Computed values

KBi2CuS4 in Cmc21, Bi vacancy, site 4a at 0 0.35 0.21 by r2SCAN with HSE06 band edges (remark: further charges may be stable) -> zero-phonon line for electron capture in charge state -2 1.02 eV, reorganisation energy λ for electron capture by a centre of charge -2 0.41 eV, average phonon energy ⟨ħω⟩ for electron trapping at a defect of charge -2 20 meV, S (Huang–Rhys, lower bound) for e⁻ capture at q = -2 20.1, classical energy barrier to non-radiative electron capture by the defect in charge state -2 0.23 eV, emission maximum assuming radiative electron capture by a center of charge -2 0.61 eV